| crystal | functional | remark | migration energy of the Ta–vacancy pair on Mo sites [eV] |
|---|---|---|---|
| Ta lattice diffusion in bcc Mo | r2SCAN meta-GGA | this method missed its lab check | 1.42 |